HSEsol predicts that Si on the P site in Al1 B1 P2 (P-4m2) (1/16 substitution) has a computed max. energy gap near E_F of 0.325 eV and a computed E_gap (HOMO-LUMO) of 0.000 eV.